Computed values

With PBEsol ΔSCF on r²SCAN+rVV10 geometries, we obtain for an O atom (in CH3O; bonded to C, and to 2 Zr of the surface) of reacted SiMe3(OMe) (split into C3H9Si (on O) and CH3O (on Zr)) on clean monoclinic ZrO2(-111) surface (coverage 0.75 per nm²) (remark: its lab check passed, but had no case like this; other products may be lower) an O 1s binding energy (referenced to the vacuum level of the adsorbate-free surface, calibrated to one measured line) of 536.13 eV and an O 1s core-level shift with respect to the substrate line of 0.79 eV. Calculations on an O atom (in C3H8O3V; bonded to H and V; donating an H bond to O) of the adsorbed product of the step O-VO(OiPr)2* + H2O → O-VO(OH)(OiPr)* + iPrOH (earlier: VO(OiPr)3 binds at O-H and loses OiPr as iPrOH) on hydroxylated α-cristobalite SiO2(101) (single silanols, 4.9 OH/nm²) (coverage 0.61 per nm²) with HSE06 ΔSCF on r²SCAN+rVV10 geometries (remark: its lab check passed, but had no case like this; the product may have lower forms) yield an O 1s binding energy (referenced to the vacuum level of the adsorbate-free surface, calibrated to one measured line) of 537.55 eV and an O 1s core-level shift with respect to the substrate line of -0.40 eV. Calculations on a surface O atom (bonded to 3 Hf, and to Al of the adsorbate; 3.1 Å below the adsorbate-free surface's top heavy atom) beside intact adsorbed AlMe2Cl on amorphous HfO2 with 6.7 F per nm² (coverage 0.84 per nm²) with HSE06 ΔSCF on r²SCAN+rVV10 geometries (remark: its lab check passed, but had no case like this; one small patch, and a learned potential made the glass; the surface is metastable, as it has a lower form) yield an O 1s binding energy (referenced to the vacuum level of the adsorbate-free surface, calibrated to one measured line) of 536.65 eV and an O 1s core-level shift with respect to the substrate line of 1.03 eV.